With LAK on r2SCAN geometries, we obtain for an O atom (bonded to 1 In, 1 Ga and 1 Zn; 3.84 Å from the defect) at an O vacancy holding two H (charge +2; as one H on metal and a hydroxyl; the missing O was bonded to 1 In, 1 Ga and 1 Zn; nearest metals In at 2.0 Å, Ga at 2.0 Å, Zn at 2.5 Å, Zn at 2.9 Å and Ga at 2.9 Å) in amorphous InGaZnO4 (cooled at 3 K/ps) (remark: such values missed their lab check; a learned potential made the glass) a quadrupole coupling C_Q of ¹⁷O of 3.67 MHz.